First-principles data

[DFT (r2SCAN)] Nb2Ir2GaSb (I-42d): electron effective mass in the ab plane = 0.26 m₀, electron effective mass along the c axis = 0.55 m₀